At the r2SCAN+rVV10 level, a polar o-phase (Pca21) HfO2 (101) film with 4 layers of metal ions and vacuum on both sides (P ∥ c, 1×2 cell, 1 O²⁻ moved (P− face → P+ face) per 73 Å²) (remark: not checked against measurements; it may have no barrier to the lower form; only metastable) shows a surface stress component parallel to the 5.01 Å lattice vector (positive = tensile) of -0.73 N/m, a surface stress σs perpendicular to the 5.01 Å cell vector (negative if compressive) of 5.95 N/m and a shear surface stress abs(f12) (axis 1 along the 5.01 Å lattice vector) of 1.04 N/m.